First-principles data

| compound | symmetry | system | method | remark | result |
|---|---|---|---|---|---|
| Cs₂Y₂S₃Te | P3m1 | - | r2SCAN | - | calculated energy gap 1.30 eV |
| Sc₆Ni₂PdZn₃ | Cmmm | - | optB88-vdW | doubtful: it includes the strain energy of another functional's geometry | E_form -0.55 eV/atom |
| KNa2P | Fm-3m | - | PET-OMat-S+D3(BJ) (machine-learned potential) | without LO-TO splitting | highest-frequency Γ mode without LO–TO splitting 179 cm-1 |
| Pb₅SSe₂Te₂ | R3m | - | LDA | - | E_form -0.48 eV/atom |
| Nb₃W₂Al | P4/mmm | - | r2SCAN+SOC | - | DOS within ~0.2 eV of EF 0.566 states/eV per atom |
| body-centered cubic V | - | +1.5% strain along the [111] axis, no transverse cell relaxation | TASK | - | ρλ perpendicular to the c-axis 3.629 10⁻¹⁶ Ω m²; c-axis resistivity–mean free path product 3.503 10⁻¹⁶ Ω m² |
| Ga3AlP2Sb2 | R3m | - | LDA | - | VRH shear modulus G 37.88 GPa; VRH Young's modulus 95.65 GPa; elastic modulus C11 119.9 GPa; elastic modulus C12 44.17 GPa; elastic modulus C13 34.02 GPa; elastic modulus C33 140.6 GPa |
| NiAuPb₂ | P3̄m1 | - | PBEsol | - | lowest zone-center optical phonon frequency (negative if imaginary) 80.86 cm-1 |
| Pb3GeTe8 | P422 | - | PBEsol | doubtful: the cell and its end members may not have kept one structure | mixing enthalpy with respect to I4/mcm PbTe₂ and I4/mcm GeTe₂ 6.160 meV/atom |
| Li2BF5 | I41/amd | - | r2SCAN | - | cell parameter a 5.171 angstrom; c lattice constant 11.84 angstrom; theoretical density 2.511 g cm⁻³; ⟨dNN⟩ 1.611 angstrom; mean interatomic distance between lithium and its 6 nearest neighbouring atoms 2.021 angstrom |
| Zn₄HgSTe₄ | R3m | - | HSE06 | - | theoretical density 5.886 g cm⁻³; ⟨dNN⟩ 2.591 angstrom; cell parameter a 4.308 angstrom; c lattice constant 52.90 angstrom; mean distance between the zinc site and the 4 closest atoms 2.613 angstrom |
| YZr₃N₄ | Pm3̄m | - | PBEsol | - | ρ(300 K) 13.6 μΩ-cm |
| Ca2AsN3 | Cmc21 | - | r2SCAN | - | theoretical density 3.623 g cm⁻³; ⟨dNN⟩ 1.984 angstrom; cell parameter a 11.11 angstrom; b lattice parameter 6.412 angstrom; c lattice constant 5.074 angstrom; mean interatomic distance between calcium and its 4 nearest neighbouring atoms 2.411 angstrom |
| SrPbP | P4/nmm | P = 4.5 GPa | PET-MAD-S 1.6 (machine-learned potential) | - | lowest zone-center optical phonon frequency (negative if imaginary) 27.60 cm-1 |
| PbGeSi₄ | P3m1 | - | PET-OMAD-S (machine-learned potential) | - | VRH shear modulus G 32.13 GPa; VRH Young's modulus 83.00 GPa; elastic modulus C11 114.4 GPa; elastic modulus C12 41.80 GPa; elastic modulus C13 39.02 GPa; elastic modulus C33 130.0 GPa |
| SnGe | P6̄m2 | - | MS0 | - | DOS within ~0.2 eV of EF 0.032 states/eV per atom |